Relaxed structures from a DFT study of Ge on Zr's site next to Sc on Zr's site in ZrO2 (P21/c)

They can include metastable forms, forms that only their symmetry keeps from distorting, and reference structures, such as a clean host or a free molecule. Many lattices were held, and may come from another functional. Learned potentials proposed many of the starting structures, and made any amorphous part.

A supercell with the defect (1 Ge, 96 O, 1 Sc and 46 Zr atoms, net moment 1 μB), relaxed in HSE06:
144
Lattice="-4.2917 -10.4497 -5.2508 4.2917 -10.4497 5.2508 -11.1685 5.2249 5.2802" pbc="T T T"
Zr -3.387 -10.246 -3.735
O -4.944 -9.106 -2.795
O -4.501 -6.565 -2.486
O -4.52 -11.787 -2.431
O -2.607 -4.282 -1.869
O -2.6 -14.775 -1.834
O -2.622 -9.553 -1.843
O -7.762 -9.531 -1.836
Zr -6.072 -10.669 -1.495
Zr -6.06 -5.442 -1.501
Zr -3.803 -13.291 -1.074
Zr -8.961 -8.057 -1.084
Zr -3.811 -8.06 -1.103
O -2.106 -17.389 -0.782
O -2.1 -12.166 -0.771
O -7.271 -12.14 -0.751
O -12.43 -6.92 -0.758
O -7.26 -6.932 -0.762
O -2.113 -6.928 -0.781
O -5.379 -14.411 -0.107
O -0.209 -14.423 -0.125
O -10.525 -9.173 -0.11
O -5.369 -9.173 -0.126
O -0.243 -9.188 -0.127
O -10.548 -3.957 -0.102
O -5.405 -3.965 -0.108
O -0.228 -3.997 -0.118
O -10.084 -6.495 0.144
O -4.918 -6.49 0.143
O -4.932 -11.722 0.167
O -3.02 -3.469 0.709
O -3.043 -13.972 0.807
O -8.188 -8.748 0.804
O -3.036 -8.742 0.793
O -13.4 -3.503 0.817
O -8.205 -3.513 0.805
Zr -1.37 -18.051 1.117
Zr -6.496 -12.838 1.128
Zr -1.328 -12.848 1.123
Zr -11.649 -7.625 1.116
Zr -6.484 -7.605 1.122
Zr -1.333 -7.614 1.109
Zr -11.659 -2.381 1.128
Zr -6.486 -2.386 1.108
Zr -1.344 -2.41 1.179
Zr -4.254 -15.453 1.54
Zr 0.906 -15.439 1.543
Zr -9.393 -10.23 1.542
Zr -4.233 -10.228 1.543
Zr 0.891 -10.239 1.514
Zr -9.403 -4.999 1.545
Zr -4.218 -4.961 1.505
Zr 0.915 -5.008 1.516
Zr -4.247 0.209 1.531
O -2.526 -6.109 1.834
O -7.697 -0.895 1.848
O -2.553 -16.603 1.855
O -7.697 -11.359 1.871
O -2.529 -11.357 1.851
O -12.849 -6.136 1.872
O -7.699 -6.132 1.863
O -2.561 -0.93 1.873
O -0.701 -14.361 2.495
O -5.815 -14.335 2.517
O -10.959 -9.119 2.522
O -5.802 -9.107 2.516
O -0.604 -9.114 2.516
O -10.974 -3.875 2.525
O -5.797 -3.876 2.509
O -0.636 -3.886 2.523
O -5.808 1.342 2.509
O -0.186 -11.796 2.747
O -5.369 -17.017 2.764
O -10.51 -11.818 2.764
O -5.361 -11.792 2.783
O -10.516 -6.57 2.775
O -5.359 -6.558 2.777
O -0.207 -6.574 2.764
O -10.534 -1.319 2.775
O -5.364 -1.335 2.762
O -3.491 -14.785 3.429
O -8.619 -14.737 3.398
O -8.626 -9.543 3.437
O -3.457 -9.54 3.423
O 1.765 -9.549 3.401
O -8.631 -4.313 3.425
O -3.443 -4.278 3.383
O -8.634 0.921 3.425
Zr -6.93 -15.901 3.747
Zr -1.75 -10.693 3.741
Zr -1.766 -5.453 3.736
Zr -6.926 -5.44 3.742
Zr -6.936 -0.206 3.734
Zr -12.067 -10.68 3.752
Zr -6.926 -10.675 3.758
Zr -12.084 -5.454 3.755
Zr -12.115 -0.199 3.76
Sc 0.372 -13.34 4.132
Zr -9.834 -13.306 4.17
Zr -4.68 -13.289 4.172
Zr -9.823 -8.058 4.174
Zr -4.675 -8.066 4.164
Zr 0.501 -8.073 4.156
Zr -9.849 -2.827 4.168
Zr -4.676 -2.827 4.159
Zr -9.87 2.414 4.177
O -8.132 -12.163 4.494
O -2.969 -12.165 4.473
O 2.773 -11.857 4.51
O -8.131 -6.909 4.511
O -2.978 -6.916 4.478
O -8.139 -1.698 4.474
O -11.348 -14.644 4.992
O -1.082 -9.178 5.127
O -6.235 -3.955 5.137
O -6.243 -9.178 5.151
O -10.959 -11.77 5.408
O -5.799 -11.723 5.406
O -0.632 -11.713 5.382
O -10.931 -6.502 5.405
O -5.792 -6.507 5.433
O -0.627 -6.506 5.385
O -10.942 -1.293 5.415
O -5.8 -1.263 5.385
O -10.817 3.738 5.613
O 1.253 -8.756 6.031
O -3.898 -8.744 6.044
O -9.075 -3.516 6.043
O -3.904 -3.523 6.037
O -9.035 1.672 6.044
O -9.061 -8.709 6.07
Zr -7.378 -2.378 6.345
Zr -7.37 -7.589 6.405
Zr -2.195 -7.623 6.36
Zr -5.108 -10.216 6.801
Zr -5.098 -5.012 6.79
O -8.566 -11.344 7.108
O -3.417 -6.146 7.113
O -8.557 -0.913 7.12
O -8.511 -6.049 7.167
O -6.659 -9.042 7.777
O -6.756 -3.9 7.754
O -6.269 -6.418 8.129
Ge -7.776 -5.218 8.751
